First-principles data

Task: estimate the r²SCAN result for orthorhombic Co5FeMn6 (0 0 1) in Immm (11.9 Å slab) (remark: doubtful).
Answer: E_surf 2.7 J/m2